Simulation summary

The (110) face of Hf3SiC in Cmcm (13.0 Å film) was studied in r2SCAN, where its mean distance to the closest neighbouring atom equals 2.319 angstrom, its film thickness measured between the outermost atomic centers equals 11.89 angstrom and its shortest interatomic contact equals 2.090 angstrom. Ni at the Pd position (Ni_Pd) in La6Rh4Pd in I-42m (1 in 4) was studied in r2SCAN, where its lattice constant a equals 5.790 angstrom, its c equals 16.72 angstrom, its average distance from the impurity site to the 8 nearest atoms equals 2.791 angstrom and its ΔV_atom/V_atom equals -0.504 %. Si at the N position (Si_N) (next to 4 Al) in Ga2Al3N4P in I-4m2 (1 in 20) was studied in r2SCAN, where its energy of substitution equals 6.90 eV. The (11-20) face of CoPd3 in R-3m (6.7 Å film) was studied in GAM, where its magnetization M equals 0.74 μ_B/atom. The (0001) face of Ni2ZnAl2 in P-3m1 (4.9 Å film) was studied in r2SCAN (remark: doubtful), where its density of states within about 0.2 eV of the Fermi energy equals 0.463 states/eV per atom. Within r2SCAN, a neutral Au vacancy defect (Va_Au) (next to 4 Ag and 8 Au) in VAu6Ag in P4/mmm (32-atom cell) is found to have an average outward displacement of the defect's nearest neighbors of -0.045 angstrom and a maximum displacement of a host atom from its unrelaxed position of 0.076 angstrom. In substituting for Zn in CdZnSeTe in Cc (1 in 8) was studied in HSE06, where its theoretical HOMO-LUMO energy gap ΔE_HL equals 0.000 eV. A 2D sheet of CoAsO4 in C2/m (4 layers) was studied in rVV10, where its electron effective mass equals 0.82 m_e. Within r2SCAN, ScZr2Rh4Zn in R-3m is found to have a density of states within about 0.4 eV of the Fermi energy of 0.538 states/eV per atom. La4Al3Ga in C2/m was studied in PBEsol, where its longitudinal sound velocity v_l (polycrystalline) equals 4.205 km/s, its S-wave velocity of the polycrystalline material equals 2.436 km/s and its elastic Debye temperature θ_D equals 274.8 K. Within r2SCAN, a (110) film of TiTaMoIr (about 9 Å thick, with Ni for the outermost Ir) is found to have a density of states within about 0.2 eV of the Fermi energy of 0.662 states/eV per atom. A neutral Rb vacancy defect (v_Rb) (4-fold site) in Rb4IrO4 in C2/m (36-atom cell) was studied in r2SCAN, where its net spin magnetisation per cell equals 11 Bohr magnetons and its largest single-site spin moment (m_max) equals 1.322 Bohr magnetons. The (110) face of ScIrCoGa in F-43m (10.7 Å film) was studied in r2SCAN (remark: doubtful), where its surface energy γ equals 1.69 J m-2. A sheet of VSe2H in R3m (1 layer) was studied in LDA (remark: doubtful: it includes the strain energy of another functional's geometry), where its formation enthalpy equals -0.62 eV atom⁻¹. Within r2SCAN, Li substituting for Hf in rock-salt HfN in Fm-3m (25% Li) is found to have a density of states within about 0.4 eV of the Fermi energy of 0.113 states/eV per atom. Within SCAN, a neutral Zr antisite on the Mg site (Zr_Mg) in MgZrRhNi in F-43m (32-atom cell, from the pure elements) (remark: doubtful: it includes the strain energy of another functional's geometry) is found to have an E_f of -0.28 eV. Within r2SCAN, the (10-10) face of GdAuSn in P63mc (4.0 Å film) is found to have a magnetization M of 2.54 μ_B/atom. Within optB86b-vdW, a sheet of Ni5GaSe2 in I4/mmm (2 layers) is found to have a density of states within about 0.2 eV of the Fermi energy of 0.508 states/eV per atom. The (100) surface of Ag2In3 in P4/mbm (7.5 Å film) was studied in PBEsol, where its surface energy γ equals 0.59 J m-2. Within r2SCAN, a neutral O vacancy defect (v_O) in Y4O in Pm-3m (35-atom cell) is found to have a density of states within about 0.4 eV of the Fermi energy of 1.128 states/eV per atom. Within r²SCAN+D4, Li2BrI in I-42d (remark: doubtful: it includes the strain energy of another functional's geometry) is found to have a formation enthalpy of -1.71 eV atom⁻¹. The (100) surface of ThAsS in P4/nmm (9.9 Å film) was studied in HSE06 (remark: doubtful: it includes the strain energy of another functional's geometry), where its surface energy γ equals 1.04 J m-2. A neutral Y vacancy defect (v_Y) in Y2TaNbSi2 in P-4m2 (24-atom cell) was studied in PBEsol, where its density of states within about 0.4 eV of the Fermi energy equals 0.702 states/eV per atom. Within MS1, CrMo2WPt4Pd4 in Pmm2 is found to have a magnetization M of 0.20 μ_B/atom.